Calculated properties

[RPBE on rescaled rev-vdW-DF2 geometries] substitutional silver impurity on a host site 4.0 Å below the stepped (321) face of molybdenum (remark: the same calculation in rev-vdW-DF2 missed its lab check on pure metals): substitution energy (Ag taken from solid Ag, Mo returned to solid Mo) = 1.92 eV
[RPBE on r2SCAN geometries] Cu atom occupying an W site in amorphous W50Si20N30, arithmetic mean over sites (remark: not checked against measurements; a learned potential made the glass; the glass settled further at some sites): substitution energy (against bulk Cu and bulk W) = 0.96 eV
[RPBE on rescaled rev-vdW-DF2 geometries] substitutional zinc impurity on a host site 0.8 Å below the stepped (10-15) face of ruthenium (remark: the same calculation in rev-vdW-DF2 missed its lab check on pure metals): substitution energy (Zn taken from solid Zn, Ru returned to solid Ru) = -0.59 eV, segregation energy (from the like site 3.9 Å deep, negative if this site is favored) = -0.98 eV
[RPBE on rescaled rev-vdW-DF2 geometries] Mg in place of one Cu atom 1.8 Å below the Cu(100) surface (remark: the same calculation in rev-vdW-DF2 missed its lab check on pure metals): substitution energy (Mg taken from solid Mg, Cu returned to solid Cu) = -0.13 eV, segregation energy (from the like site 5.4 Å deep, negative if this site is favored) = 0.00 eV
[rev-vdW-DF2] Ti in place of one Ta atom 3.3 Å below the Si-terminated TaSi2(10-12) surface (remark: this method missed its lab check on pure metals): substitution energy (Ti taken from solid Ti, Ta returned to solid Ta) = -0.32 eV, segregation energy (from the like site 4.2 Å deep, negative if this site is favored) = -0.08 eV
[r2SCAN+rVV10 on rescaled rev-vdW-DF2 geometries] Ru replacing one Ni atom in the topmost atomic layer of the Ni-terminated (100) surface of δ-Ni2Si, indexed with b < a < c (remark: the same calculation in rev-vdW-DF2 missed its lab check on pure metals; the clean slab may be magnetic): substitution energy (Ru taken from solid Ru, Ni returned to ferromagnetic solid Ni) = 0.73 eV
[r2SCAN+rVV10 on rescaled rev-vdW-DF2 geometries] Mo substituting for one Si atom at a depth of 4.6 Å in Si-terminated NiSi2(111), Mo moves off-site on relaxation (remark: the same calculation in rev-vdW-DF2 missed its lab check on pure metals): substitution energy (Mo taken from solid Mo, Si returned to solid Si) = 1.10 eV
[rev-vdW-DF2] Rh(110) with one Rh atom 4.0 Å below the surface replaced by Ag (remark: this method missed its lab check on pure metals): substitution energy (Ag taken from solid Ag, Rh returned to solid Rh) = 1.05 eV, segregation energy (from the like site 5.2 Å deep, negative if this site is favored) = -0.05 eV
[RPBE on rescaled rev-vdW-DF2 geometries] W substituting for one Sc atom at a depth of 2.6 Å in Sc-terminated ScSi(010), axes c < a < b (remark: the same calculation in rev-vdW-DF2 missed its lab check on pure metals; run without spin, though it may be magnetic): substitution energy (W taken from solid W, Sc returned to solid Sc) = 2.17 eV
[r2SCAN+rVV10 on rescaled rev-vdW-DF2 geometries] Al_Rh substitutional defect 3.3 Å beneath the Si-terminated MnP-type RhSi(011) surface, indexed with b < a < c (remark: the same calculation in rev-vdW-DF2 missed its lab check on pure metals): substitution energy (Al taken from solid Al, Rh returned to solid Rh) = 1.55 eV
[r2SCAN] Ru atom occupying an Ti site in amorphous TiSi, arithmetic mean over sites (remark: not checked against measurements; a learned potential made the glass): substitution energy (against bulk Ru and bulk Ti) = 0.28 eV
[BEEF-vdW on rescaled rev-vdW-DF2 geometries] substitutional S at the Ta site 4.0 Å below the Al-terminated Al3Ta(110) surface, S moves off-site on relaxation (remark: the same calculation in rev-vdW-DF2 missed its lab check on pure metals): substitution energy (S taken from gaseous H2S minus H2, Ta returned to solid Ta) = 1.63 eV
[BEEF-vdW on rescaled rev-vdW-DF2 geometries] Ta(110) with one Ta atom 4.6 Å below the surface replaced by Ni (remark: the same calculation in rev-vdW-DF2 missed its lab check on pure metals): substitution energy (Ni taken from ferromagnetic solid Ni, Ta returned to solid Ta) = 0.03 eV
[r2SCAN+rVV10 on rescaled rev-vdW-DF2 geometries] Rh substituting for one Si atom at a depth of 4.4 Å in Si-terminated tetragonal MoSi2(112) (remark: the same calculation in rev-vdW-DF2 missed its lab check on pure metals): substitution energy (Rh taken from solid Rh, Si returned to solid Si) = 2.60 eV
[rev-vdW-DF2] Si-terminated C54-TiSi2(111) with one outermost-layer Si atom replaced by S, c > b > a cell setting (remark: this method missed its lab check on pure metals; the clean surface is partly reconstructed): substitution energy (S taken from gaseous H2S minus H2, Si returned to solid Si) = -1.41 eV, segregation energy (from the like site 4.4 Å deep, negative if this site is favored) = -1.27 eV
[r2SCAN+rVV10 on rescaled rev-vdW-DF2 geometries] one Sn atom filling a single Si vacancy in the top atomic layer of the Si-terminated (10-12) facet of NbSi2 (remark: the same calculation in rev-vdW-DF2 missed its lab check on pure metals): substitution energy (Sn taken from solid α-Sn, Si returned to solid Si) = -0.07 eV, segregation energy (from the like site 4.1 Å deep, negative if this site is favored) = -1.58 eV
[BEEF-vdW on rescaled rev-vdW-DF2 geometries] In in place of one Ir atom 4.6 Å below the stepped Ir(211) surface (remark: the same calculation in rev-vdW-DF2 missed its lab check on pure metals): substitution energy (In taken from gaseous InH3 minus 3/2 H2, Ir returned to solid Ir) = -1.21 eV
[r2SCAN+rVV10 on rescaled rev-vdW-DF2 geometries] NiSi(111) slab with one N atom substituted at the Ni site 4.0 Å below its Ni/Si-terminated surface, lattice parameters b < a < c, N moves off the lattice site on relaxation (remark: the same calculation in rev-vdW-DF2 missed its lab check on pure metals): substitution energy (N taken from gaseous NH3 minus 3/2 H2, Ni returned to ferromagnetic solid Ni) = 2.46 eV
[BEEF-vdW on rescaled rev-vdW-DF2 geometries] Nb(110) with one Nb atom 4.6 Å below the surface replaced by Ru (remark: the same calculation in rev-vdW-DF2 missed its lab check on pure metals): substitution energy (Ru taken from solid Ru, Nb returned to solid Nb) = -1.07 eV
[BEEF-vdW on rescaled rev-vdW-DF2 geometries] P in place of one Mo atom 0.6 Å below the Si-terminated Mo3Si(110) surface, P relaxes off the site (remark: the same calculation in rev-vdW-DF2 missed its lab check on pure metals): substitution energy (P taken from gaseous PH3 minus 3/2 H2, Mo returned to solid Mo) = 0.62 eV, segregation energy (from the like site 4.1 Å deep, negative if this site is favored) = -0.23 eV
[BEEF-vdW on rescaled rev-vdW-DF2 geometries] W(100) with one W atom 1.5 Å below the surface replaced by Cu (remark: the same calculation in rev-vdW-DF2 missed its lab check on pure metals): substitution energy (Cu taken from solid Cu, W returned to solid W) = 1.48 eV, segregation energy (from the like site 4.6 Å deep, negative if this site is favored) = -0.21 eV
[RPBE on rescaled rev-vdW-DF2 geometries] one Cl atom filling a single Si vacancy in the top atomic layer of the Si-terminated (111) facet of CoSi2 (remark: the same calculation in rev-vdW-DF2 missed its lab check on pure metals; the thin clean slab is slightly more stable with its upper planes slid): substitution energy (Cl taken from gaseous HCl minus ½ H2, Si returned to solid Si) = 0.64 eV, segregation energy (from the like site 6.1 Å deep, negative if this site is favored) = -2.98 eV
[BEEF-vdW on rescaled rev-vdW-DF2 geometries] Ge in place of one N atom 4.8 Å below the N-terminated ε-TaN(10-11) surface (remark: the same calculation in rev-vdW-DF2 missed its lab check on pure metals): substitution energy (Ge taken from solid Ge, N returned to gaseous NH3 minus 3/2 H2) = 6.19 eV
[rev-vdW-DF2] I substituting for one Si atom at a depth of 4.5 Å in Si-terminated IrSi(011), indexed with b < a < c (remark: this method missed its lab check on pure metals; a whole plane shifted sideways, so it may depend on the slab's size): substitution energy (I taken from gaseous HI minus ½ H2, Si returned to solid Si) = 3.25 eV